{"compound": "bismuth vanadate (BiVO4)", "space_group": "C2", "method": "r2SCAN meta-GGA", "calculated widest gap in the density of states around EF [eV]": 3.260, "calculated energy gap between occupied and unoccupied states [eV]": 3.260}
{"compound": "ZrTiAs2Te2", "space_group": "Imm2", "system": "(100) surface, 7.2 Å film", "method": "SevenNet-l3i5 (machine-learned potential)", "E_surf [J m⁻²]": 0.83}
{"compound": "MnFe3Co3", "space_group": "Fmm2", "system": "Pt substituting for Fe (site 1 of 3), 8.33% Pt", "method": "GGA-PBEsol", "DOS within ~0.4 eV of EF [states/eV per atom]": 1.216, "degree of spin polarisation around EF [%]": -20.33, "net magnetic moment of the simulation cell (spin only) [μB]": 52.64, "max. atomic spin moment ms [μB]": 2.630}
{"compound": "HfIrCoIn", "space_group": "F-43m", "method": "DFT-LDA", "DOS within ~0.2 eV of EF [states/eV per atom]": 0.618, "average band velocity magnitude at EF [10⁵ m/s]": 3.199, "degree of spin polarisation around EF [%]": 0.72, "max. atomic spin moment ms [μB]": 0.777}
{"compound": "CaMgLaAg", "space_group": "P4mm", "method": "r2SCAN meta-GGA", "mean atomic volume [Å^3/atom]": 28.8}
{"compound": "RaRhF6", "space_group": "R-3m", "system": "(11-20) surface plane, film thickness 11.4 Å", "method": "GGA-PBEsol", "net magnetic moment μ [Bohr magnetons per atom]": 0.12}
{"compound": "V5Mn6Ge", "space_group": "Cmmm", "system": "(0 1 0) surface plane, film thickness 18.1 Å", "method": "r2SCAN meta-GGA", "remark": "doubtful", "DOS within ~0.2 eV of EF [states/eV per atom]": 0.476, "degree of spin polarisation around EF [%]": 12.01, "max. atomic spin moment ms [μB]": 3.558}
{"compound": "Ti2Nb2C3", "space_group": "P-1", "system": "neutral point defect Nb(Ti), 28-atom cell, chemical potentials of the pure elements", "method": "SOGGA11", "remark": "doubtful: it includes the strain energy of another functional's geometry", "defect formation energy [eV]": 0.22}
{"compound": "Mg3Zn5O8", "space_group": "Pm", "method": "mBJ", "hole effective mass mh* harmonically averaged over directions [m0]": 1.305}
{"compound": "Zr6MnIn2", "space_group": "P-62m", "system": "neutral point defect Zr(i), 27-atom cell, chemical potentials of the pure elements", "method": "GGA-PBEsol", "defect formation energy [eV]": 3.03}
{"compound": "Na2TcI6", "space_group": "R-3", "method": "HSE06 hybrid DFT", "remark": "doubtful: the cells may be in different spin or electronic states, so their differences needn't come from the stated change", "DOS within ~0.4 eV of EF [states/eV per atom]": 0.616}
{"compound": "In2SiO5", "space_group": "P-1", "system": "Mg substituting for In (site 4 of 4), 1 in 8", "method": "r2SCAN meta-GGA", "net magnetic moment of the simulation cell (spin only) [μB]": 1, "max. atomic spin moment ms [μB]": 0.163}
{"compound": "MgPb3S2Se2", "space_group": "R3m", "system": "(11-20) surface, 4.1 Å film", "method": "GGA-PBEsol", "mean NN distance [angstrom]": 2.649, "extent of the slab's atomic coordinates along the surface normal [angstrom]": 2.067, "minimum atomic pair distance r_min [angstrom]": 2.487}
{"compound": "Mg2CdN2", "space_group": "I4/mmm", "method": "r2SCAN meta-GGA", "cell parameter a [angstrom]": 3.135, "c-axis length [angstrom]": 13.12, "density [g cm⁻³]": 4.872, "mean NN distance [angstrom]": 2.102}
{"compound": "zinc metatitanate (ZnTiO3)", "space_group": "P-1", "system": "(1 1 0) surface plane, film thickness 11.7 Å", "method": "TM", "EA [eV]": 2.99}
{"compound": "Ba3NiRu2Ir3Sb6", "space_group": "F222", "method": "GGA-PBEsol", "DOS within ~0.4 eV of EF [states/eV per atom]": 0.615}
{"compound": "Ga2AsSb", "space_group": "P2_1", "system": "(1 0 0) surface plane, film thickness 7.6 Å", "observed": "bulk GaAs0.5Sb0.5 (alloy, F-43m): band gap 0.81 eV", "method": "HSE06 hybrid DFT", "calculated Eg [eV]": 0.38}
{"compound": "AgZnGaSe3", "space_group": "Cm", "system": "neutral point defect Ga(Ag), 36-atom cell, chemical potentials of the pure elements", "method": "HSE06 hybrid DFT", "remark": "doubtful: it includes the strain energy of another functional's geometry", "defect formation energy [eV]": 1.07}
{"compound": "YZrMo4", "space_group": "F-43m", "method": "r2SCAN meta-GGA", "DOS within ~0.4 eV of EF [states/eV per atom]": 0.865}
{"compound": "Ta2CrS5Se", "space_group": "Cm", "system": "two-dimensional structure, layer count 2", "method": "rVV10", "DOS within ~0.2 eV of EF [states/eV per atom]": 0.473, "degree of spin polarisation around EF [%]": -93.82, "max. atomic spin moment ms [μB]": 1.766}
{"compound": "LaYBiTe", "space_group": "R3m", "method": "r2SCAN+SOC", "DOS within ~0.2 eV of EF [states/eV per atom]": 0.444, "average band velocity magnitude at EF [10⁵ m/s]": 6.023}
{"compound": "TiNb3C3", "space_group": "R3m", "system": "neutral point defect V(Ti), 28-atom cell, chemical potentials of the pure elements", "method": "GGA-PBEsol", "defect formation energy [eV]": 5.22}
{"compound": "WMoSSe3", "space_group": "Pm", "method": "r2SCAN+D3(BJ)", "mean atomic volume [Å^3/atom]": 19.9}
{"compound": "Zr2Ti3Ge4", "space_group": "P2_1/c", "system": "(0 1 0) surface plane, film thickness 10.3 Å", "method": "r2SCAN+D3(BJ)-ATM", "DOS within ~0.2 eV of EF [states/eV per atom]": 0.709}